formula  symmetry  case  method  result  measured
MnCoAl4  F222  -  r²SCAN  ρ 4.78 g/cc; energy relative to competing phases 108 meV per atom; E_coh per atom 3.97 eV/atom  -
ordered Ga0.75Al0.25As  P63mc  -  r²SCAN+rVV10  net magnetic moment μ 0.00 μB per atom  -
Re2Y  P63/mmc  -  GGA-PBE  calculated E_g 0.00 eV  band gap = 0 eV (C14, a metal, no gap)
Al12Ga36N48 doped with germanium and strained to +2%  -  -  HSE (32% exact exchange)  energy of formation from the unstrained binaries 10 meV per cation  -
fourfold-coordinated F next to Sn in Y2O3 at Δμ(O) = −3 eV  -  -  VASP (HSE06 single points, Freysoldt)  thermal ionization energy of the first trapped electron 2.05 eV; first-electron lattice relaxation energy E_rel 1.56 eV; vertical excitation energy of the first trapped electron to the conduction band edge 3.61 eV  -
Al6Ga30N36 containing the P–Be defect complex  -  -  HSE06 level and multiphonon plus radiative capture, with detailed balance  peak temperature in the DLTS spectrum 642 K  -
Zr2N2Se  P-3m1  -  r²SCAN  atomic volume 15.4 Å^3/atom  -
Ruddlesden-Popper Sr2SnO4  I4/mmm  -  r²SCAN  net magnetic moment μ 0.00 μB per atom  -
Cu2Sc  I4/mmm  H interstitial  r²SCAN  E_b of one added H atom 0.38 eV; lattice volume expansion due to a single hydrogen interstitial 2.1 Å^3; M_tot(host cell + one H atom) − M_tot(host cell) 0.00 Bohr magnetons  -
zhangpeishanite (barium fluorochloride)  -  (001)-oriented surface  vdW-DF-cx  ionization potential 7.41 eV  -
PdBa3O  Pnma  -  r²SCAN+rVV10  atomic volume 29.3 Å^3/atom  -
sodium silicide  C2/c  H interstitial  the study of a defect (r²SCAN, against HSE06's band edges)  E_f(defect) at E_F = (E_V + E_C)/2 for the most favorable chemical potentials 1.14 eV  -